Within r²SCAN, Li3Tl2Pb in P-3m1 is found to have an E_f of -0.27 eV/atom. Si8BSb in I-4 was studied in r²SCAN, where its E_f equals 0.07 eV/atom. Within vdW-DF-cx, Tl4(OH)Cl3 in R3 is found to have an E_f of -0.96 eV/atom. KCdAs in P4/nmm was studied in r²SCAN, where its E_f equals -0.56 eV/atom. Within r²SCAN+rVV10, wurtzite-derived Mg2SbN3 in Cmc21 is found to have an E_f of -0.55 eV/atom. NaZr2Se3Br3 in P31m was studied in r²SCAN+rVV10, where its E_f equals -1.55 eV/atom. PtCdIn in P4/nmm was studied in GGA-PBE, where its E_f equals -0.37 eV/atom. TmMgPb in I4/mmm was studied in r²SCAN, where its E_f equals -0.51 eV/atom. Within r²SCAN, SrPt2B2C in I4/mmm is found to have an E_f of -0.56 eV/atom. K5H(CN2)2 in P4/ncc was studied in r²SCAN, where its E_f equals -0.55 eV/atom. Within GGA-PBEsol, HfZr6Sn3B8 in P-6m2 is found to have an E_f of -0.92 eV/atom. Within r²SCAN, ScZr3Cd4 in I4/mmm is found to have an E_f of -0.16 eV/atom. Within r²SCAN+rVV10, Cs3RhClF5 in C2/m is found to have an E_f of -2.51 eV/atom. NaZr2CS2 in P-3m1 was studied in r²SCAN, where its E_f equals -1.55 eV/atom. Within r²SCAN+rVV10, NaHgAs in Pbcm is found to have an E_f of -0.30 eV/atom. Within r²SCAN+rVV10, CuZnAs in F-43m is found to have an E_f of -0.03 eV/atom. Na2SnSb2 in I-42d was studied in r²SCAN, where its E_f equals -0.34 eV/atom. Within r²SCAN, Th2GeON in I-4m2 is found to have an E_f of -2.18 eV/atom. Within r²SCAN+rVV10, Hf2B3Cl in P-3m1 is found to have an E_f of -1.28 eV/atom. Within vdW-DF-cx, Li3H2 in R-3m is found to have an E_f of -0.32 eV/atom. Ta6Sn2B in P-62m was studied in r²SCAN, where its E_f equals -0.20 eV/atom. HCl in P-6c2 was studied in r²SCAN+D4, where its E_f equals -0.60 eV/atom. Measurements on AgF (Fm-3m) find a formation enthalpy of -202.9 kJ/mol (298 K). AgF in Cmcm was studied in r²SCAN, where its E_f equals -1.15 eV/atom. Ba6RhBi2 in P-62m was studied in r²SCAN+rVV10, where its E_f equals -0.69 eV/atom.